Relaxed structures from a DFT study of chd adsorbed on Ru(0001) precovered with 0.6 cymene per nm²

They can include metastable forms and reference structures, such as a clean host or a free molecule. Learned potentials proposed many of the starting structures, and made any amorphous part.

A slab (C16H22Ru100), relaxed in rev-vdW-DF2 with the first 50 atoms held:
138
Lattice="13.5531 0 0 -6.7765 11.7373 0 0 0 25" pbc="T T F"
Ru 0 1.565 6
Ru 2.711 1.565 6
Ru 5.421 1.565 6
Ru 8.132 1.565 6
Ru 10.842 1.565 6
Ru -1.355 3.912 6
Ru 1.355 3.912 6
Ru 4.066 3.912 6
Ru 6.777 3.912 6
Ru 9.487 3.912 6
Ru -2.711 6.26 6
Ru 0 6.26 6
Ru 2.711 6.26 6
Ru 5.421 6.26 6
Ru 8.132 6.26 6
Ru -4.066 8.607 6
Ru -1.355 8.607 6
Ru 1.355 8.607 6
Ru 4.066 8.607 6
Ru 6.776 8.607 6
Ru -5.421 10.955 6
Ru -2.711 10.955 6
Ru 0 10.955 6
Ru 2.711 10.955 6
Ru 5.421 10.955 6
Ru 1.355 0.782 8.138
Ru 4.066 0.782 8.138
Ru 6.777 0.782 8.138
Ru 9.487 0.782 8.138
Ru 12.198 0.782 8.138
Ru 0 3.13 8.138
Ru 2.711 3.13 8.138
Ru 5.421 3.13 8.138
Ru 8.132 3.13 8.138
Ru 10.843 3.13 8.138
Ru -1.355 5.477 8.138
Ru 1.355 5.477 8.138
Ru 4.066 5.477 8.138
Ru 6.777 5.477 8.138
Ru 9.487 5.477 8.138
Ru -2.711 7.825 8.138
Ru 0 7.825 8.138
Ru 2.711 7.825 8.138
Ru 5.421 7.825 8.138
Ru 8.132 7.825 8.138
Ru -4.066 10.172 8.138
Ru -1.355 10.172 8.138
Ru 1.355 10.172 8.138
Ru 4.066 10.172 8.138
Ru 6.777 10.172 8.138
Ru -0.008 1.563 10.267
Ru 2.705 1.564 10.275
Ru 5.418 1.57 10.286
Ru 8.132 1.566 10.268
Ru 10.833 1.565 10.293
Ru -1.357 3.915 10.279
Ru 1.356 3.907 10.273
Ru 4.07 3.914 10.28
Ru 6.776 3.909 10.27
Ru 9.484 3.914 10.27
Ru 8.131 6.247 10.283
Ru -2.709 6.254 10.266
Ru 0.001 6.256 10.274
Ru 2.708 6.26 10.275
Ru 5.421 6.258 10.268
Ru -4.064 8.608 10.271
Ru -1.346 8.61 10.279
Ru 1.353 8.607 10.255
Ru 4.064 8.611 10.268
Ru 6.779 8.61 10.276
Ru -2.709 10.948 10.27
Ru 2.707 10.945 10.28
Ru -5.416 10.951 10.263
Ru 0.001 10.951 10.28
Ru 5.414 10.956 10.269
Ru 4.077 0.794 12.338
Ru 6.77 0.827 12.332
Ru 9.498 0.821 12.337
Ru 12.157 0.808 12.334
Ru 5.415 3.144 12.339
Ru 8.136 3.142 12.335
Ru 10.849 3.134 12.344
Ru -0.025 3.157 12.327
Ru 2.73 3.158 12.324
Ru 1.358 5.421 12.335
Ru -1.386 5.461 12.334
Ru 4.097 5.467 12.334
Ru 6.766 5.47 12.345
Ru 9.493 5.475 12.341
Ru -2.719 7.798 12.325
Ru 5.446 7.797 12.324
Ru 8.143 7.772 12.327
Ru -1.379 10.181 12.342
Ru 1.357 0.818 12.385
Ru -0.017 7.801 12.4
Ru 2.733 7.807 12.364
Ru -4.071 10.109 12.38
Ru 1.339 10.229 12.441
Ru 4.093 10.181 12.351
Ru 6.797 10.157 12.365
H 3.742 0.677 14.383
C 2.632 9.403 14.369
C 7.402 10.32 14.445
C 0.445 0.019 14.472
C 2.517 7.958 14.507
C 0.202 9.652 14.467
C -4.729 9.867 14.462
H 6.656 0.833 14.562
C 1.55 0.93 14.566
C 1.2 7.373 14.636
C 0.047 8.208 14.567
H 3.625 9.829 14.611
C 1.495 10.283 14.582
H 12.99 0.411 14.681
H 9.217 0.467 14.739
H -4.663 8.795 14.722
H -0.679 10.25 14.742
H 1.759 5.264 14.778
H 1.279 1.951 14.858
H 3.357 7.418 14.955
H -0.892 7.827 14.98
H 6.652 9.722 14.983
C 2.888 0.449 15.097
H 0.06 5.62 15.217
C 1.087 6.007 15.255
C 1.712 11.595 15.331
C -3.871 10.694 15.424
C 7.221 0.683 15.511
H -2.836 10.316 15.451
H 7.463 1.689 15.882
H 3.166 1.048 15.984
H 6.525 0.206 16.222
H 1.405 6.07 16.313
H -4.288 10.561 16.444
H 3.327 10.825 16.612
C 2.353 11.328 16.704
H 9.287 0.538 17.241
H 1.696 10.69 17.318

A slab (C16H22Ru100), relaxed in rev-vdW-DF2 with the first 50 atoms held:
138
Lattice="13.5531 0 0 -6.7765 11.7373 0 0 0 25" pbc="T T F"
Ru 0 1.565 6
Ru 2.711 1.565 6
Ru 5.421 1.565 6
Ru 8.132 1.565 6
Ru 10.842 1.565 6
Ru -1.355 3.912 6
Ru 1.355 3.912 6
Ru 4.066 3.912 6
Ru 6.777 3.912 6
Ru 9.487 3.912 6
Ru -2.711 6.26 6
Ru 0 6.26 6
Ru 2.711 6.26 6
Ru 5.421 6.26 6
Ru 8.132 6.26 6
Ru -4.066 8.607 6
Ru -1.355 8.607 6
Ru 1.355 8.607 6
Ru 4.066 8.607 6
Ru 6.776 8.607 6
Ru -5.421 10.955 6
Ru -2.711 10.955 6
Ru 0 10.955 6
Ru 2.711 10.955 6
Ru 5.421 10.955 6
Ru 1.355 0.782 8.138
Ru 4.066 0.782 8.138
Ru 6.777 0.782 8.138
Ru 9.487 0.782 8.138
Ru 12.198 0.782 8.138
Ru 0 3.13 8.138
Ru 2.711 3.13 8.138
Ru 5.421 3.13 8.138
Ru 8.132 3.13 8.138
Ru 10.843 3.13 8.138
Ru -1.355 5.477 8.138
Ru 1.355 5.477 8.138
Ru 4.066 5.477 8.138
Ru 6.777 5.477 8.138
Ru 9.487 5.477 8.138
Ru -2.711 7.825 8.138
Ru 0 7.825 8.138
Ru 2.711 7.825 8.138
Ru 5.421 7.825 8.138
Ru 8.132 7.825 8.138
Ru -4.066 10.172 8.138
Ru -1.355 10.172 8.138
Ru 1.355 10.172 8.138
Ru 4.066 10.172 8.138
Ru 6.777 10.172 8.138
Ru 10.839 1.564 10.247
Ru 5.423 6.262 10.247
Ru -0.004 1.557 10.266
Ru 2.709 1.564 10.277
Ru 5.423 1.565 10.282
Ru 8.134 1.566 10.281
Ru -1.339 3.903 10.281
Ru 1.345 3.913 10.266
Ru 4.074 3.919 10.276
Ru 6.777 3.913 10.276
Ru 9.477 3.922 10.265
Ru -2.708 6.256 10.28
Ru -0.002 6.258 10.266
Ru 2.71 6.262 10.284
Ru 8.132 6.266 10.277
Ru -4.063 8.61 10.285
Ru -1.355 8.611 10.276
Ru 1.347 8.611 10.282
Ru 4.065 8.611 10.278
Ru 6.776 8.604 10.286
Ru -5.419 10.959 10.283
Ru -2.707 10.952 10.269
Ru -0.005 10.955 10.274
Ru 2.713 10.959 10.264
Ru 5.415 10.966 10.263
Ru 4.071 0.791 12.334
Ru 6.786 0.788 12.34
Ru 9.463 0.766 12.328
Ru 2.738 3.134 12.309
Ru 8.143 3.099 12.323
Ru 10.819 3.14 12.332
Ru -1.35 5.505 12.333
Ru 1.333 5.481 12.323
Ru 9.528 5.484 12.323
Ru -2.703 7.812 12.343
Ru -0.014 7.819 12.337
Ru -4.072 10.172 12.34
Ru -1.355 10.173 12.343
Ru 1.345 10.191 12.331
Ru 4.054 10.192 12.316
Ru 6.782 10.174 12.318
Ru 1.415 0.773 12.362
Ru 0.049 3.144 12.441
Ru 5.426 3.076 12.353
Ru 4.046 5.468 12.361
Ru 6.826 5.456 12.414
Ru 2.664 7.856 12.357
Ru 5.425 7.862 12.368
Ru 8.183 7.851 12.358
Ru 12.156 0.75 12.48
H 10.605 3.352 14.204
H 2.347 8.028 14.244
C 0.356 1.769 14.344
C 5.515 4.812 14.415
C 6.798 6.89 14.412
C 12.829 0.805 14.533
H 1.393 1.382 14.484
C 4.272 5.557 14.523
C 5.573 7.662 14.536
C 11.478 1.269 14.572
C 0.124 3.17 14.611
C 6.802 5.452 14.555
C 4.303 6.998 14.622
H 5.464 3.744 14.686
H 7.73 7.416 14.683
H 10.728 0.551 14.917
H 1.006 3.746 14.914
H 3.423 5.021 14.946
H 5.675 8.669 14.942
H 6.316 11.547 14.901
C 11.196 2.71 14.955
H 7.964 3.69 15.023
H 8.895 5.217 15.041
H 3.912 9.774 15.021
C 3.073 7.755 15.104
H -1.337 4.584 15.339
C 7.92 4.762 15.29
C -1.126 3.503 15.397
H 1.725 6.064 15.466
C 3.383 9.114 15.731
H 10.438 2.706 15.761
C 2.157 6.92 16.007
H 2.442 9.619 15.995
H 1.317 7.541 16.348
H 7.77 4.84 16.383
H -0.931 3.271 16.465
H 3.993 9.003 16.642
H 2.704 6.549 16.888

A slab (C16H22Ru100), relaxed in rev-vdW-DF2 with the first 50 atoms held:
138
Lattice="13.5531 0 0 -6.7765 11.7373 0 0 0 25" pbc="T T F"
Ru 0 1.565 6
Ru 2.711 1.565 6
Ru 5.421 1.565 6
Ru 8.132 1.565 6
Ru 10.842 1.565 6
Ru -1.355 3.912 6
Ru 1.355 3.912 6
Ru 4.066 3.912 6
Ru 6.777 3.912 6
Ru 9.487 3.912 6
Ru -2.711 6.26 6
Ru 0 6.26 6
Ru 2.711 6.26 6
Ru 5.421 6.26 6
Ru 8.132 6.26 6
Ru -4.066 8.607 6
Ru -1.355 8.607 6
Ru 1.355 8.607 6
Ru 4.066 8.607 6
Ru 6.776 8.607 6
Ru -5.421 10.955 6
Ru -2.711 10.955 6
Ru 0 10.955 6
Ru 2.711 10.955 6
Ru 5.421 10.955 6
Ru 1.355 0.782 8.138
Ru 4.066 0.782 8.138
Ru 6.777 0.782 8.138
Ru 9.487 0.782 8.138
Ru 12.198 0.782 8.138
Ru 0 3.13 8.138
Ru 2.711 3.13 8.138
Ru 5.421 3.13 8.138
Ru 8.132 3.13 8.138
Ru 10.843 3.13 8.138
Ru -1.355 5.477 8.138
Ru 1.355 5.477 8.138
Ru 4.066 5.477 8.138
Ru 6.777 5.477 8.138
Ru 9.487 5.477 8.138
Ru -2.711 7.825 8.138
Ru 0 7.825 8.138
Ru 2.711 7.825 8.138
Ru 5.421 7.825 8.138
Ru 8.132 7.825 8.138
Ru -4.066 10.172 8.138
Ru -1.355 10.172 8.138
Ru 1.355 10.172 8.138
Ru 4.066 10.172 8.138
Ru 6.777 10.172 8.138
Ru 10.839 1.564 10.247
Ru 5.422 6.262 10.246
Ru -0.004 1.557 10.266
Ru 2.709 1.564 10.277
Ru 5.423 1.565 10.282
Ru 8.135 1.566 10.281
Ru -1.339 3.903 10.281
Ru 1.345 3.913 10.266
Ru 4.074 3.919 10.277
Ru 6.777 3.913 10.276
Ru 9.477 3.922 10.265
Ru -2.708 6.255 10.28
Ru -0.002 6.258 10.266
Ru 2.71 6.261 10.284
Ru 8.132 6.266 10.277
Ru -4.063 8.61 10.285
Ru -1.355 8.611 10.276
Ru 1.347 8.611 10.282
Ru 4.065 8.611 10.278
Ru 6.777 8.604 10.285
Ru -5.419 10.959 10.283
Ru -2.707 10.952 10.269
Ru -0.005 10.955 10.274
Ru 2.713 10.958 10.264
Ru 5.415 10.965 10.263
Ru 4.072 0.791 12.334
Ru 6.786 0.787 12.34
Ru 9.463 0.765 12.328
Ru 2.738 3.133 12.309
Ru 8.144 3.099 12.323
Ru 10.819 3.14 12.332
Ru -1.35 5.505 12.333
Ru 1.332 5.48 12.322
Ru 9.527 5.484 12.323
Ru -2.703 7.812 12.343
Ru -0.015 7.819 12.336
Ru -4.072 10.172 12.34
Ru -1.355 10.173 12.343
Ru 1.346 10.191 12.331
Ru 4.054 10.191 12.317
Ru 6.782 10.174 12.318
Ru 1.415 0.772 12.362
Ru 0.049 3.143 12.441
Ru 5.426 3.076 12.354
Ru 4.046 5.467 12.361
Ru 6.826 5.455 12.414
Ru 2.664 7.855 12.358
Ru 5.425 7.861 12.366
Ru 8.183 7.851 12.358
Ru 12.156 0.748 12.48
H 10.608 3.344 14.206
H 2.344 8.034 14.236
C 0.359 1.766 14.343
C 5.52 4.804 14.413
C 6.786 6.891 14.412
C 12.833 0.8 14.532
H 1.397 1.38 14.483
C 4.271 5.54 14.523
C 5.556 7.655 14.534
C 11.482 1.262 14.574
C 0.125 3.166 14.611
C 6.802 5.454 14.555
C 4.29 6.98 14.62
H 5.477 3.735 14.684
H 7.714 7.425 14.683
H 10.733 0.543 14.919
H 1.007 3.743 14.913
H 3.426 4.995 14.944
H 5.649 8.661 14.942
H 6.323 11.542 14.898
C 11.198 2.703 14.957
H 7.976 3.701 15.026
H 8.897 5.234 15.042
C 3.054 7.728 15.1
H 3.889 9.751 15.076
H -1.336 4.578 15.344
C 7.924 4.773 15.291
C -1.124 3.496 15.399
H 1.697 6.034 15.393
H 10.441 2.697 15.764
C 3.359 9.07 15.766
C 2.117 6.876 15.963
H 2.417 9.566 16.041
H 1.268 7.491 16.297
H 7.774 4.851 16.384
H -0.927 3.262 16.466
H 3.967 8.935 16.675
H 2.641 6.486 16.85

A slab (C16H22Ru100), relaxed in rev-vdW-DF2 with the first 50 atoms held:
138
Lattice="13.5531 0 0 -6.7765 11.7373 0 0 0 25" pbc="T T F"
Ru 0 1.565 6
Ru 2.711 1.565 6
Ru 5.421 1.565 6
Ru 8.132 1.565 6
Ru 10.842 1.565 6
Ru -1.355 3.912 6
Ru 1.355 3.912 6
Ru 4.066 3.912 6
Ru 6.777 3.912 6
Ru 9.487 3.912 6
Ru -2.711 6.26 6
Ru 0 6.26 6
Ru 2.711 6.26 6
Ru 5.421 6.26 6
Ru 8.132 6.26 6
Ru -4.066 8.607 6
Ru -1.355 8.607 6
Ru 1.355 8.607 6
Ru 4.066 8.607 6
Ru 6.776 8.607 6
Ru -5.421 10.955 6
Ru -2.711 10.955 6
Ru 0 10.955 6
Ru 2.711 10.955 6
Ru 5.421 10.955 6
Ru 1.355 0.782 8.138
Ru 4.066 0.782 8.138
Ru 6.777 0.782 8.138
Ru 9.487 0.782 8.138
Ru 12.198 0.782 8.138
Ru 0 3.13 8.138
Ru 2.711 3.13 8.138
Ru 5.421 3.13 8.138
Ru 8.132 3.13 8.138
Ru 10.843 3.13 8.138
Ru -1.355 5.477 8.138
Ru 1.355 5.477 8.138
Ru 4.066 5.477 8.138
Ru 6.777 5.477 8.138
Ru 9.487 5.477 8.138
Ru -2.711 7.825 8.138
Ru 0 7.825 8.138
Ru 2.711 7.825 8.138
Ru 5.421 7.825 8.138
Ru 8.132 7.825 8.138
Ru -4.066 10.172 8.138
Ru -1.355 10.172 8.138
Ru 1.355 10.172 8.138
Ru 4.066 10.172 8.138
Ru 6.777 10.172 8.138
Ru 8.133 1.549 10.271
Ru -0.002 1.565 10.252
Ru 2.715 1.568 10.26
Ru 5.426 1.563 10.276
Ru 10.852 1.562 10.274
Ru -1.353 3.904 10.278
Ru 1.358 3.902 10.282
Ru 4.072 3.912 10.279
Ru 6.771 3.915 10.278
Ru 9.493 3.913 10.286
Ru -2.716 6.261 10.28
Ru 0.004 6.26 10.266
Ru 2.703 6.259 10.288
Ru 5.413 6.255 10.259
Ru 8.127 6.252 10.28
Ru -4.062 8.608 10.28
Ru -1.35 8.606 10.268
Ru 1.355 8.607 10.273
Ru 4.066 8.608 10.272
Ru 6.78 8.6 10.272
Ru -5.423 10.953 10.273
Ru -2.712 10.951 10.265
Ru 0.002 10.952 10.284
Ru 2.713 10.954 10.265
Ru 5.423 10.95 10.273
Ru 4.073 0.738 12.321
Ru 6.775 0.738 12.336
Ru 9.478 0.747 12.325
Ru 2.727 3.136 12.334
Ru 8.177 3.116 12.338
Ru 10.839 3.151 12.344
Ru -1.367 5.521 12.332
Ru 1.372 5.515 12.334
Ru 9.52 5.503 12.33
Ru -2.715 7.835 12.336
Ru 0.007 7.838 12.334
Ru 2.719 7.833 12.338
Ru 8.157 7.836 12.329
Ru 5.407 7.862 12.317
Ru 6.784 10.116 12.335
Ru -4.034 10.159 12.332
Ru -1.359 10.167 12.341
Ru 1.365 10.17 12.341
Ru 4.035 10.153 12.329
Ru 1.375 0.763 12.356
Ru 12.181 0.756 12.4
Ru -0.005 3.189 12.449
Ru 4.043 5.503 12.357
Ru 6.782 5.511 12.411
Ru 5.453 3.076 12.451
H 8.6 3.062 14.158
C 1.228 2.365 14.376
C 5.433 4.967 14.374
C 1.118 0.918 14.495
C -1.198 2.619 14.462
C 6.36 2.665 14.522
C 5.227 3.54 14.545
H 4.546 5.624 14.524
C 13.351 0.336 14.619
C 12.201 1.174 14.564
H 2.215 2.792 14.623
C 0.097 3.246 14.591
C 6.742 5.54 14.582
H -1.485 5.56 14.563
H 11.472 3.218 14.734
H 7.104 9.949 14.702
H 6.176 1.633 14.841
H 1.063 5.151 14.767
H 4.265 3.192 14.926
C 7.722 3.212 14.9
H 6.75 6.595 14.88
H 1.953 0.379 14.955
H 11.259 0.791 14.966
H 5.428 10.327 15.212
C 6.462 10.698 15.219
C 0.321 4.551 15.35
C 7.721 4.674 15.349
H 8.74 5.091 15.271
C -0.935 5.394 15.518
H 8.131 2.564 15.699
H -0.684 6.394 15.901
H -1.649 4.923 16.214
H 6.827 10.729 16.262
H 7.44 4.707 16.422
H 1.906 3.747 16.649
C 0.941 4.268 16.73
H 0.265 3.641 17.334
H 1.11 5.211 17.271
